Computed values

Crystal, Space group, Theory, Heat of formation [eV atom⁻¹], experimental value
MgB₂O₄, Pbcn, r2SCAN+rVV10, -2.73, -
PbYCuS₃, Pnma, r2SCAN+rVV10, -1.32, -
Mg3Al2N4, C2/c, r2SCAN, -1.14, -
Sb4TeSe2, R-3m, r2SCAN+D4, -0.13, -
Zn₃BeTe₄, P4̄3m, r2SCAN, -0.53, -
NaFeO₂, P6₃/mmc, r2SCAN+U, -1.78, "Na2Fe2O4 (phase not stated): formation enthalpy = -1330.5 kJ/mol, or -1.7237 eV/atom (298 K)"
Cu₂FeI₄, I4̄2m, r2SCAN+rVV10, -0.23, -
InGeSe₃, R3̄, r2SCAN, -0.52, -
Y2ZnN, Cmcm, r2SCAN, -1.09, -
Cu₂HfGa, P6₃/mmc, r2SCAN, -0.32, -
Mo₂TeSe₃, P3m1, HSE06+D3, -0.64, -
BaAg₂SiS₄, I4̄2m, r2SCAN, -1.07, -
Mg₄VO₅, I4/m, r2SCAN+U, -2.85, -
Sb₂TeS₂, R3̄m, HSE06+D3, -0.13, -
KZnSb, P6₃/mmc, r2SCAN, -0.52, -
Co4InO8, F-43m, r2SCAN, -1.31, -
KCuHfSe₃, Cmcm, r2SCAN, -1.30, -
Zr₄C₃O, Cmmm, r2SCAN, -1.52, -
Ir2InGa2, P4/nmm, r2SCAN, -0.26, -
LiGaSe₂, I4̄2d, r2SCAN, -1.06, -
VS₂I₂, P1̄, r2SCAN+rVV10, -0.60, -
TlBr₂, Pnna, HSE06, -0.74, -
MgMnSi, P4/nmm, r2SCAN, -0.25, -
BiHgO₃, R3, r2SCAN, -0.74, -